- Si<sub>2</sub>CGe (P3m1, #156), N-on-C substitution, x_N = 11.1%: rSCAN N(E) within ~0.4 eV of E<sub>F</sub> 0.184 states/eV per atom
- Ti<sub>2</sub>CN (P4/mmm, #123), vanadium-on-Ti substitution (next to 4 C and 2 N), 1 of 16 replaced: PET-MAD-S 1.6 (machine-learned potential) substitution energy E<sub>sub</sub> 1.21 eV
- MoSSe (Cm, #8), 2D form, 3-layer: r²SCAN+rVV10 (remark: doubtful) E<sub>vac</sub> − E<sub>CBM</sub> 4.34 eV
- BiSbNb<sub>2</sub>Cl<sub>16</sub> (C2, #5): optB86b-vdW direction-averaged hole mass m<sub>h</sub> (harmonic mean) 1.932 m_0
- Hg<sub>3</sub>O<sub>2</sub>Cl<sub>2</sub>(0 0 1) (P2<sub>1</sub>/c, #14), 6.4 Å slab: PBE+D4 (remark: doubtful: it includes the strain energy of another functional's geometry) surface energy 0.45 J/m^2
- LiCoF4 (P21/c), (010) surface, 4.8 Å film: PBE+U (remark: not the ground state) maximum site-projected spin moment 3.213 μ_B
- D019 Zr<sub>3</sub>Al: rSCAN (remark: doubtful: it includes the strain energy of another functional's geometry) formation energy from the elements -0.32 eV atom⁻¹
- TaW<sub>3</sub>Se<sub>8</sub> (P-6m2, #187): rev-vdW-DF2 N(E) within ~0.4 eV of E<sub>F</sub> 0.203 states/eV per atom